## L12 Al3U
PBE+D3 results
local spin moment on U: 1.98 μ_B

## tetragonal Ru2Si2U [I4/mmm, tetragonal]
HSE06 results
local spin moment on U: 2.35 μ_B
lab value: ordered moment = 0.03 μB (for U, approximate saturation moment)

## rock-salt OU
PBEsol results
local spin moment on U: 1.39 μ_B

## tetragonal SiU3
rev-vdW-DF2 results
local spin moment on U: 0.00 μ_B

## tetragonal As2U [P4/nmm, tetragonal]
rVV10 results
local spin moment on U: 1.67 μ_B
lab value: ordered moment = 1.6 μB (for U, 4.2 K)

## cubic Si3U [Pm-3m, cubic]
revPBE results
local spin moment on U: 0.00 μ_B

## cubic O2U
HSEsol results
local spin moment on U: 1.69 μ_B
lab value: ordered moment = 1.74 μB (fluorite, for U)